Relaxed structures from a DFT study of Fe on Ga's site near the interface of amorphous Al2O3 on amorphous InGa3Zn2O8

They can include metastable forms and reference structures, such as a clean host or a free molecule. Learned potentials proposed many of the starting structures, and made any amorphous part.

A periodic cell (Al52FeGa29In10O158Zn20, charge +3), relaxed in r2SCAN:
270
Lattice="11 0 0 0 11 0 0 0 25.3497" pbc="T T T"
Ga 8.382 3.868 0.269
O 7.909 9.361 0.252
O 0.355 9.924 0.329
In 2.587 3.89 0.421
Zn 7.616 0.327 0.623
Zn 3.682 0.66 0.711
O 5.677 7.158 0.733
Ga 9.651 9.097 0.917
Ga 5.592 5.207 0.974
O 8.993 5.449 1.079
Ga 3.477 7.319 1.055
O 5.867 3.181 1.218
O 3.733 5.448 1.197
In 0.019 6.195 1.201
O 1.566 7.733 1.241
O 9.081 2.757 1.578
O 3.051 2.284 1.684
Zn 0.016 2.9 1.711
O 0.474 1.016 1.837
O 3.332 10.12 1.789
Zn 1.49 9.692 1.968
O 6.33 0.34 2.087
O 9.076 10.552 2.124
O 0.803 4.53 2.326
O 9.896 7.771 2.296
Ga 6.024 2.044 2.623
Zn 8.345 6.348 2.707
O 6.009 5.45 2.843
O 3.991 7.81 2.816
O 7.3 7.933 3.145
Ga 10.354 0.376 3.176
Zn 8.745 3.462 3.287
In 7.345 9.975 3.321
Ga 2.755 1.938 3.439
Ga 5.66 7.223 3.361
Ga 3.87 9.886 3.51
O 0.413 9.821 3.674
Zn 4.712 4.474 3.839
O 4.608 2.455 3.864
Ga 10.71 8.077 3.926
O 7.24 2.37 3.984
O 1.01 6.782 3.978
Ga 1.266 4.875 4.069
O 2.792 0.308 4.214
O 8.766 5.112 4.183
O 9.919 1.799 4.314
O 5.506 9.916 4.35
Zn 2.863 7.177 4.385
O 1.711 2.979 4.504
O 3.131 5.218 4.719
O 8.565 10.604 4.938
O 3.157 8.913 5.124
O 5.254 7.245 5.223
Ga 8.19 1.406 5.293
Zn 1.664 10.142 5.271
O 9.858 7.915 5.508
Ga 5.38 2.327 5.587
O 5.792 4.168 5.651
Zn 10.639 2.922 5.754
O 0.464 4.708 5.797
Ga 4.979 9.006 5.913
In 7.733 4.857 5.968
O 6.553 1.11 6.263
Zn 4.72 5.799 6.329
O 8.675 2.833 6.513
In 2.374 3.796 6.46
Zn 10.6 6.322 6.457
In 8.793 9.306 6.566
O 3.89 2.316 6.711
O 0.621 10.061 6.856
O 6.761 8.945 7.02
O 4.557 10.274 7.235
O 0.876 2.446 7.308
O 8.917 5.845 7.258
O 1.03 7.122 7.512
Zn 1.353 0.594 7.637
O 3.503 5.071 7.714
Ga 6.356 10.739 7.714
O 6.044 5.929 7.756
O 8.328 0.102 7.971
Ga 0.508 8.71 8.14
Ga 4.204 1.731 8.413
In 7.841 2.268 8.451
Zn 2.585 6.613 8.471
O 9.639 8.891 8.512
O 3.946 7.988 8.638
O 5.939 1.28 8.823
In 6.062 7.743 8.785
O 2.91 0.468 8.852
Ga 5.211 4.695 8.912
Ga 0.169 2.634 9.039
Zn 8.744 5.162 8.993
Ga 3.948 9.781 9.088
O 10.974 0.77 9.249
O 6.995 4.042 9.318
O 9.531 3.317 9.406
O 5.85 9.812 9.542
Ga 9.382 10.768 9.544
O 4.224 3.193 9.553
O 1.441 3.704 9.835
O 1.017 9.137 9.843
O 10.058 6.269 10.042
O 7.548 7.133 10.081
Ga 9.211 7.87 10.081
Zn 1.552 0.04 10.412
O 8.207 1.067 10.409
O 5.136 5.861 10.452
O 2.083 6.51 10.46
Zn 6.358 0.353 10.656
Ga 2.926 3.134 10.844
O 3.222 9.741 10.919
In 0.414 5.139 11.014
Zn 6.987 5.467 10.983
O 9.309 9.484 11.01
Ga 1.993 8.318 11.242
Ga 3.626 6.057 11.446
O 2.602 1.492 11.494
In 8.94 2.612 11.573
O 0.163 0.32 11.943
O 10.773 3.324 12.015
O 8.16 4.536 12.092
O 3.301 4.385 12.151
O 5.48 0.886 12.261
Ga 10.393 9.78 12.504
Zn 3.972 10.687 12.471
O 3.197 7.461 12.556
O 0.608 8.326 12.64
Ga 1.47 1.169 12.915
O 5.263 9.038 12.858
O 0.484 5.489 13.075
O 7.913 8.476 13.251
O 8.275 1.648 13.45
Ga 6.376 1.639 13.68
O 6.253 3.545 13.68
Al 0.012 3.893 13.715
Zn 4.47 4.294 13.713
O 2.406 10.78 13.66
Al 7.814 4.428 13.819
Fe 6.547 9 13.814
Al 0.647 6.999 13.873
O 1.115 2.508 14.034
O 9.87 10.248 14.242
Al 3.538 7.46 14.294
O 4.689 6.143 14.434
O 9.405 3.942 14.519
O 6.603 10.569 14.485
O 7.527 5.887 14.788
Ga 9.276 0.945 14.853
O 2.064 6.624 14.907
O 10.31 7.353 14.931
O 3.527 9.008 15.139
O 3.4 3.775 15.328
O 6.242 8.093 15.279
O 5.556 1.676 15.405
Al 2.33 10.379 15.4
Al 10.167 9.06 15.549
O 0.676 4.213 15.694
Al 5.875 6.248 15.744
Al 1.258 2.393 15.83
Al 2.256 5.076 15.78
Al 8.818 6.699 15.774
O 2.357 1.05 16.024
O 10.463 1.91 15.995
O 0.759 9.649 16.041
O 8.171 0.429 16.236
Al 6.36 0.345 16.271
Al 4.765 3.077 16.272
O 8.672 8.463 16.281
Al 9.855 3.704 16.353
O 5.819 4.52 16.521
Al 4.218 9.041 16.804
O 8.177 3.079 16.9
O 9.168 5.337 16.863
Al 7.03 8.554 16.94
O 5.753 9.85 16.932
O 4.335 7.323 17.076
O 7.028 6.65 17.172
Al 7.433 4.651 17.3
O 2.969 10.146 17.332
O 2.54 5.258 17.493
Al 8.208 1.512 17.661
O 4.267 2.258 17.726
O 1.574 2.63 17.72
Al 1.206 9.6 17.829
Al 2.777 1.097 17.875
O 6.552 1.072 18.002
O 10.407 3.539 18.214
Al 3.01 6.838 18.15
O 1.626 7.924 18.199
Al 1.296 4.337 18.456
O 10.499 9.177 18.464
O 1.111 0.272 18.551
Al 0.066 1.863 18.584
O 9.514 0.933 18.658
O 0.292 5.767 18.681
O 7.177 8.633 18.682
O 7.665 4.867 19.049
Al 9.626 5.11 19.011
Al 7.458 6.88 19.04
Al 10.94 7.487 19.072
Al 5.247 1.654 19.163
O 9.191 6.893 19.188
Al 9.606 10.321 19.485
O 3.539 0.888 19.566
O 4.758 9.242 19.623
O 3.583 6.695 19.791
Al 6.476 9.8 19.846
O 2.057 4.216 20.11
O 6.11 6.453 20.127
O 6.146 2.897 20.178
O 0.659 1.929 20.258
O 8.128 10.287 20.373
Al 1.146 0.176 20.5
O 5.842 0.441 20.462
Al 6.284 4.684 20.551
Al 4.948 7.748 20.635
O 2.221 9.735 20.586
Al 3.894 10.462 20.618
O 9.956 4.712 20.714
O 0.35 7.488 20.793
Al 3.078 5.459 20.903
O 10.596 10.42 20.894
Al 1.492 3.002 21.307
O 4.539 4.6 21.41
O 6.432 8.752 21.408
Al 6.753 1.704 21.528
Al 0.212 5.804 21.619
Al 1.863 8.166 21.605
O 8.429 2.368 21.946
O 3.725 8.172 21.914
O 7.348 4.897 22.037
O 1.962 6.226 22.013
Al 7.815 9.665 22.014
Al 9.006 4.205 22.123
O 1.209 0.471 22.294
O 2.89 2.449 22.274
O 0.588 3.964 22.426
O 4.079 10.921 22.431
Al 4.321 3.396 22.683
Al 10.813 10.26 22.673
O 7.138 0.148 22.799
O 9.278 9.087 22.808
O 5.792 2.454 22.851
O 9.931 5.958 22.872
Al 2.685 0.828 23.073
O 1.004 8.896 23.096
O 5.161 6.403 23.39
Al 6.725 5.764 23.457
Al 4.328 7.889 23.524
Al 5.501 10.801 23.523
Al 8.833 1.733 23.565
Al 9.403 7.464 23.574
O 10.149 0.572 23.944
O 9.405 3.577 23.933
O 7.713 7.136 24.017
Al 0.171 3.973 24.095
O 5.541 9.119 24.101
O 4.193 3.512 24.441
O 2.25 0.545 24.724
O 3.029 8.016 24.694
Al 5.822 2.586 24.765
O 6.762 4.581 24.83
Al 1.214 8.428 24.831
O 5.21 0.863 24.893
O 7.637 1.951 24.869
O 1.043 5.186 24.995
O 10.426 7.725 24.999
O 0.679 2.623 25.13
Al 6.707 8.183 25.077
Al 0.563 0.775 25.297

A periodic cell (Al52FeGa29In10O158Zn20, charge +4, net moment 1 μB), relaxed in r2SCAN:
270
Lattice="11 0 0 0 11 0 0 0 25.3497" pbc="T T T"
Ga 8.314 3.799 0.06
O 7.843 9.35 0.248
O 0.308 9.904 0.306
In 2.546 3.896 0.412
Zn 7.217 0.203 0.571
Zn 3.617 0.663 0.694
O 5.612 7.148 0.753
Ga 5.557 5.207 0.992
Ga 3.474 7.321 1.038
Ga 9.585 9.11 0.96
O 8.948 5.386 1.123
O 5.8 3.17 1.202
O 3.698 5.435 1.208
O 1.553 7.739 1.243
In 0.06 6.206 1.287
O 9.146 3.158 1.578
O 0.318 1.007 1.745
O 2.974 2.283 1.684
Zn 0.095 2.889 1.676
O 3.335 10.091 1.755
Zn 1.482 9.708 1.92
O 6.219 0.331 2.216
O 9.001 10.516 2.174
O 9.872 7.742 2.343
O 0.797 4.508 2.379
Ga 6.03 2.087 2.634
O 6.042 5.484 2.83
Zn 8.323 6.374 2.817
O 3.967 7.796 2.826
O 7.283 7.974 3.092
Ga 10.298 0.364 3.168
Zn 8.801 3.575 3.397
Ga 5.655 7.266 3.371
In 7.321 9.999 3.449
Ga 2.829 2.016 3.474
Ga 3.905 9.878 3.479
O 0.409 9.834 3.613
O 7.324 2.412 3.901
O 4.654 2.545 3.885
Zn 4.768 4.564 3.897
O 0.977 6.736 3.921
Ga 10.722 8.083 3.967
Ga 1.288 4.845 4.13
O 2.893 0.352 4.151
O 9.995 1.888 4.251
O 8.791 5.22 4.3
Zn 2.802 7.178 4.348
O 5.475 9.758 4.421
O 1.783 2.991 4.594
O 3.17 5.259 4.801
O 8.664 10.684 4.943
O 3.032 8.924 5.089
Zn 1.648 10.326 5.147
Ga 8.289 1.499 5.233
O 5.29 7.223 5.239
Ga 5.438 2.44 5.608
O 5.898 4.246 5.635
O 10.048 8.015 5.646
Zn 10.722 2.901 5.844
O 0.523 4.713 5.865
Ga 4.72 8.876 6.014
O 6.641 1.176 6.16
In 7.819 4.942 6.153
Zn 4.739 5.833 6.359
O 8.765 2.874 6.481
In 2.412 3.878 6.596
Zn 10.719 6.341 6.593
In 9.064 9.534 6.679
O 0.58 10.329 6.698
O 4.01 2.464 6.785
O 4.576 10.458 7.048
O 7.041 9.125 7.216
O 0.926 2.483 7.447
O 9.107 5.811 7.445
O 1.284 7.079 7.502
Ga 6.363 10.826 7.465
O 6.265 5.989 7.645
Zn 1.512 0.634 7.737
O 3.659 5.137 7.802
O 4.255 8.029 7.831
Ga 0.831 8.791 7.771
O 8.708 0.244 8.036
In 8.006 2.255 8.446
Ga 4.414 1.897 8.48
O 10.087 8.955 8.505
O 6.113 1.216 8.747
Zn 2.841 6.809 8.676
Ga 3.861 9.791 8.703
In 6.19 7.84 8.843
O 3.109 0.721 8.904
O 7.069 4.13 8.912
O 2.041 9.456 8.947
Ga 5.301 4.827 8.968
Ga 0.316 2.756 9.216
Zn 8.833 5.194 9.228
O 9.585 3.27 9.498
O 0.201 0.882 9.665
O 4.478 3.273 9.708
O 5.51 9.726 9.652
Ga 9.556 10.915 9.708
O 1.608 3.952 9.786
Ga 9.539 7.931 9.943
O 7.834 7.245 9.963
O 5.004 6.301 10.052
O 10.208 6.276 10.262
Zn 1.847 0.031 10.352
O 8.205 1.021 10.527
Zn 6.308 0.258 10.592
O 2.327 6.907 10.699
Ga 3.032 3.318 10.838
O 9.773 9.507 10.989
In 0.823 5.424 11.161
O 2.993 9.846 11.316
O 2.414 1.736 11.53
In 9.121 2.574 11.658
Zn 7.729 6.273 11.684
Ga 4.233 6.396 11.723
Ga 2.196 8.364 11.937
O 10.97 3.534 11.951
O 3.444 4.667 12.048
O 5.343 0.959 12.124
O 8.196 4.479 12.123
Zn 3.639 0.202 12.534
O 6.02 6.918 12.474
O 10.268 1.083 12.829
Ga 1.048 1.557 12.822
Ga 9.844 9.183 12.831
O 8.411 7.929 12.872
O 3.467 7.515 13.021
O 0.596 8.334 12.96
O 0.629 5.651 13.26
Ga 6.167 1.92 13.413
O 1.926 0.058 13.498
O 8.016 2.146 13.614
Fe 6.727 8.168 13.556
O 5.97 3.723 13.654
Al 0.047 4.063 13.669
Al 7.822 4.117 13.823
Zn 4.083 4.168 13.768
O 6.673 9.899 13.864
O 1.277 2.867 14.066
Al 0.696 7.065 14.253
O 9.704 10.042 14.432
Ga 9.452 0.969 14.599
O 9.542 4.059 14.588
O 7.494 5.651 14.764
Al 3.712 7.524 14.855
O 4.207 5.731 15.021
O 5.532 1.358 15.106
O 5.755 7.655 15.055
O 3.38 9.339 15.079
Al 2.005 10.492 15.14
O 2.068 6.801 15.274
O 10.319 7.298 15.288
Al 6.511 10.868 15.354
O 3.302 3.445 15.495
Al 5.879 5.784 15.626
Al 8.778 6.501 15.732
Al 1.464 2.516 15.841
O 8.099 0.387 15.923
O 10.557 1.918 15.887
Al 2.551 5.139 15.881
Al 9.963 9.011 15.93
O 2.32 0.968 16.032
O 0.69 9.663 16.041
O 0.861 4.288 16.136
O 8.281 8.23 16.076
Al 4.809 2.708 16.154
Al 9.883 3.593 16.393
O 5.864 4.128 16.464
O 5.773 9.817 16.523
Al 4.097 9.405 16.714
Al 6.631 8.238 16.757
O 8.168 2.881 16.95
O 9.04 5.204 16.936
O 4.095 7.679 16.95
O 6.72 6.401 17.163
Al 7.379 4.413 17.363
Al 8.064 1.228 17.495
O 4.389 1.95 17.643
O 2.7 5.333 17.62
O 2.948 10.209 17.657
O 1.614 2.525 17.804
Al 1.197 9.635 17.771
Al 2.761 1.038 17.916
Al 2.964 7.008 18.125
O 10.256 9.102 18.107
O 10.38 3.471 18.233
Al 1.259 4.337 18.221
O 1.48 7.963 18.243
O 6.627 0.628 18.338
O 9.448 0.815 18.513
O 6.959 8.554 18.474
O 0.966 0.197 18.617
Al 0.008 1.808 18.576
O 0.212 5.728 18.66
Al 7.342 6.845 18.941
Al 10.827 7.437 18.887
Al 9.548 5.034 18.992
O 7.595 4.792 19.082
O 9.096 6.864 19.139
Al 5.218 1.574 19.19
Al 6.48 10.079 19.386
Al 9.543 10.24 19.36
O 3.492 0.963 19.661
O 3.599 6.831 19.737
O 4.837 9.358 19.676
O 1.98 4.22 19.996
O 6.04 2.92 20.126
O 6.068 6.455 20.111
O 0.535 1.883 20.298
O 8.05 10.08 20.262
Al 1.075 0.139 20.495
Al 6.213 4.709 20.51
O 5.782 0.465 20.631
O 2.239 9.764 20.617
O 9.833 4.643 20.731
Al 3.04 5.475 20.673
O 0.275 7.503 20.696
Al 5.006 7.838 20.659
Al 3.918 10.525 20.672
O 10.559 10.232 20.781
Al 1.444 3.032 21.206
O 4.425 4.611 21.37
Al 6.617 1.816 21.47
Al 0.086 5.713 21.584
Al 1.887 8.252 21.591
O 1.819 6.335 21.7
O 6.329 8.564 21.682
O 3.689 8.154 21.926
Al 7.705 9.535 21.917
O 8.307 2.264 21.963
O 7.246 4.84 22.026
Al 8.853 4.051 22.095
O 2.791 2.414 22.226
O 1.09 0.374 22.299
O 0.654 4.062 22.39
O 4.009 10.915 22.504
Al 4.206 3.389 22.645
Al 10.716 10.16 22.62
O 9.198 9.037 22.747
O 9.956 6.074 22.844
O 7.192 0.047 22.907
O 5.7 2.45 22.85
Al 2.568 0.812 23.05
O 0.922 8.816 23.068
Al 6.657 5.759 23.434
Al 8.514 1.279 23.467
O 5.075 6.345 23.464
Al 4.303 7.871 23.523
Al 5.459 10.743 23.524
Al 9.346 7.474 23.605
O 9.354 3.744 23.847
O 10.031 0.449 23.887
Al 0.115 4.006 24.044
O 7.675 7.069 24.088
O 5.447 9.109 24.201
O 4.095 3.451 24.415
O 2.184 0.561 24.718
O 2.962 7.967 24.664
Al 5.743 2.603 24.756
O 6.679 4.549 24.8
Al 1.152 8.396 24.825
O 5.273 0.813 24.942
O 7.625 1.947 24.885
O 0.574 2.608 25.046
O 0.987 5.176 25.026
O 10.344 7.711 25.06
Al 6.652 8.152 25.095
Al 0.454 0.753 25.224

A periodic cell (Al52FeGa29In10O158Zn20, charge +3, net moment 2 μB), relaxed in r2SCAN:
270
Lattice="11 0 0 0 11 0 0 0 25.3497" pbc="T T T"
O 7.903 9.369 0.236
Ga 8.335 3.897 0.297
O 0.324 9.93 0.336
In 2.539 3.904 0.445
Zn 7.635 0.332 0.629
Zn 3.641 0.667 0.707
O 5.608 7.17 0.666
Ga 9.628 9.095 0.939
Ga 5.551 5.223 0.958
Ga 3.454 7.338 1.045
O 8.962 5.476 1.085
O 5.858 3.189 1.217
O 3.697 5.463 1.194
In 10.997 6.2 1.21
O 1.542 7.743 1.234
O 9.018 2.793 1.618
O 3.027 2.289 1.672
Zn 10.955 2.903 1.747
O 0.433 1.023 1.848
O 3.31 10.13 1.787
Zn 1.47 9.7 1.975
O 6.312 0.317 2.054
O 9.061 10.563 2.126
O 0.797 4.527 2.316
O 9.886 7.77 2.313
Ga 6.023 2.017 2.598
Zn 8.322 6.349 2.744
O 6.007 5.484 2.8
O 3.985 7.84 2.798
O 7.276 7.972 3.067
Ga 10.332 0.373 3.21
Zn 8.677 3.487 3.346
Ga 5.652 7.248 3.341
In 7.337 10.004 3.345
Ga 2.765 1.936 3.431
Ga 3.869 9.899 3.507
O 0.403 9.818 3.683
O 4.618 2.43 3.837
Zn 4.759 4.449 3.811
O 1.038 6.785 3.945
Ga 10.723 8.062 3.936
O 7.227 2.29 3.986
Ga 1.304 4.88 4.055
O 2.771 0.308 4.203
O 8.688 5.134 4.24
O 9.938 1.829 4.325
Zn 2.879 7.197 4.378
O 5.499 9.973 4.362
O 1.75 2.999 4.489
O 3.177 5.236 4.677
O 8.622 10.605 4.928
O 3.171 8.929 5.131
O 5.271 7.294 5.189
Ga 8.237 1.409 5.322
Zn 1.663 10.138 5.273
Ga 5.443 2.307 5.549
O 9.908 7.888 5.534
O 5.813 4.148 5.582
Zn 10.62 2.992 5.787
O 0.526 4.729 5.79
Ga 4.989 9.038 5.928
In 7.707 4.941 6.094
Zn 4.711 5.807 6.222
O 6.616 1.129 6.312
In 2.433 3.774 6.432
O 8.709 2.845 6.523
Zn 10.687 6.324 6.525
In 8.871 9.308 6.576
O 3.95 2.29 6.687
O 0.672 10.047 6.887
O 6.82 8.944 6.986
O 4.633 10.342 7.239
O 0.927 2.463 7.296
O 9.055 5.78 7.335
O 6.158 5.895 7.548
Zn 1.404 0.608 7.618
O 1.117 7.103 7.593
O 3.566 5.074 7.656
Ga 6.442 10.712 7.735
O 8.412 0.086 7.947
Ga 0.603 8.704 8.194
Ga 4.288 1.664 8.374
O 4.017 8.028 8.45
In 7.87 2.253 8.456
Zn 2.698 6.602 8.546
O 9.729 8.875 8.521
Ga 5.259 4.661 8.74
In 6.118 7.66 8.707
O 2.958 0.445 8.856
O 6 1.208 8.888
Ga 0.232 2.677 9.021
Zn 8.8 5.176 9.098
Ga 4.036 9.766 9.073
O 0.046 0.797 9.23
O 7.011 4.029 9.197
O 9.579 3.288 9.425
O 4.286 3.167 9.471
O 5.945 9.725 9.533
Ga 9.465 10.759 9.512
O 1.513 3.747 9.826
O 7.658 6.999 9.928
O 1.147 9.161 9.888
O 5.124 5.956 10.102
O 10.166 6.28 10.145
Ga 9.261 7.85 10.097
Zn 1.599 0.055 10.37
O 8.275 1.014 10.404
O 2.292 6.577 10.558
Zn 6.48 0.198 10.718
Ga 3.037 3.204 10.791
O 3.385 9.745 10.943
Zn 6.905 5.468 10.993
O 9.392 9.49 10.968
In 0.606 5.212 11.055
Ga 2.145 8.35 11.322
O 2.646 1.556 11.485
In 9.117 2.522 11.536
Ga 3.962 6.181 11.52
O 0.077 0.423 11.892
O 10.89 3.369 12.045
O 8.118 4.337 11.968
O 3.479 4.439 12.092
O 5.611 0.749 12.366
Zn 3.868 10.972 12.385
Ga 10.435 9.813 12.467
O 5.75 6.079 12.621
O 0.695 8.403 12.648
O 3.389 7.532 12.691
O 8.025 8.047 12.666
O 6.878 8.891 12.718
Ga 1.378 1.304 12.822
O 0.577 5.544 13.118
O 8.284 1.602 13.446
Zn 4.714 4.502 13.591
Fe 6.671 7.315 13.561
O 2.29 10.86 13.556
Ga 6.422 1.72 13.674
Al 7.902 4.393 13.694
Al 0.081 3.953 13.765
O 6.333 3.551 13.896
Al 0.706 7.085 13.879
O 1.085 2.506 14.078
O 9.823 10.243 14.2
O 9.431 3.936 14.485
O 7.723 6.003 14.452
Al 3.618 7.478 14.455
Ga 9.307 0.962 14.854
O 10.318 7.408 14.885
O 4.038 5.702 14.996
O 1.981 6.831 15.026
O 5.539 7.545 14.97
O 3.407 9.115 15.177
Al 2.173 10.408 15.258
O 5.522 1.514 15.35
O 3.144 3.453 15.528
Al 10.089 9.075 15.517
Al 8.888 6.653 15.615
O 0.688 4.281 15.679
Al 2.375 5.15 15.705
Al 1.522 2.519 15.826
O 10.423 1.907 16.034
O 0.675 9.681 16.039
O 8.041 0.39 16.125
O 2.3 0.951 16.076
O 8.503 8.385 16.085
Al 4.664 2.925 16.252
Al 9.855 3.684 16.319
Al 5.258 6.18 16.251
Al 6.276 0.37 16.442
O 5.767 9.712 16.566
O 5.67 4.412 16.656
O 9.038 5.323 16.753
Al 4.118 9.104 16.801
O 8.113 3.045 16.864
Al 6.974 8.443 16.916
O 6.808 6.612 17.151
O 4.201 7.379 17.193
Al 7.363 4.605 17.27
O 2.529 5.291 17.487
O 2.954 10.122 17.544
Al 8.216 1.47 17.594
O 4.306 2.019 17.698
O 1.581 2.632 17.748
Al 1.133 9.622 17.822
Al 2.733 0.997 17.922
O 6.583 0.952 18.088
O 10.361 3.554 18.173
Al 2.838 6.864 18.228
O 1.494 7.949 18.217
Al 1.264 4.354 18.412
O 10.385 9.186 18.416
Al 0.04 1.873 18.533
O 1.04 0.272 18.564
O 9.483 0.927 18.629
O 0.226 5.775 18.64
O 7.084 8.619 18.633
O 7.62 4.864 19.011
Al 9.575 5.097 19.012
Al 7.376 6.843 19.031
O 9.11 6.886 19.133
Al 10.847 7.497 19.057
Al 5.202 1.602 19.235
Al 9.564 10.337 19.485
O 4.724 9.248 19.632
O 3.466 0.898 19.659
O 3.494 6.721 19.83
Al 6.439 9.785 19.863
O 1.98 4.25 20.107
O 6.024 6.425 20.101
O 0.59 1.947 20.238
O 6.103 2.882 20.179
O 8.089 10.249 20.366
Al 1.096 0.199 20.501
O 5.816 0.423 20.499
Al 6.208 4.665 20.569
O 2.142 9.728 20.588
O 9.899 4.724 20.709
Al 4.899 7.745 20.658
Al 3.814 10.423 20.659
O 0.282 7.48 20.777
Al 3.011 5.461 20.929
O 10.549 10.429 20.893
Al 1.425 3.013 21.295
O 4.473 4.582 21.4
O 6.409 8.714 21.396
Al 6.726 1.695 21.559
Al 0.157 5.81 21.624
Al 1.797 8.174 21.608
O 3.674 8.229 21.913
O 8.394 2.379 21.964
O 7.296 4.905 22.026
O 1.903 6.25 22.032
Al 7.771 9.656 22.024
Al 8.963 4.227 22.136
O 1.158 0.493 22.288
O 2.822 2.475 22.286
O 0.521 3.976 22.423
O 4.021 10.934 22.448
Al 4.267 3.397 22.698
Al 10.767 10.276 22.678
O 7.084 0.142 22.789
O 9.239 9.096 22.812
O 5.747 2.466 22.852
O 9.864 5.971 22.861
Al 2.629 0.85 23.079
O 0.952 8.908 23.095
O 5.119 6.429 23.287
Al 6.677 5.786 23.445
Al 4.294 7.912 23.519
Al 5.452 10.821 23.53
Al 8.822 1.772 23.588
Al 9.361 7.476 23.588
O 9.363 3.6 23.949
O 10.113 0.585 23.953
O 7.666 7.152 24.011
Al 0.135 3.977 24.105
O 5.514 9.136 24.089
O 4.155 3.533 24.452
O 2.2 0.557 24.726
O 2.992 8.03 24.681
Al 5.786 2.597 24.772
O 6.719 4.604 24.819
Al 1.177 8.438 24.833
O 5.16 0.886 24.888
O 7.605 1.958 24.872
O 1.008 5.198 24.986
O 10.395 7.727 25.003
O 0.626 2.632 25.147
Al 6.679 8.211 25.08
Al 0.523 0.784 25.321
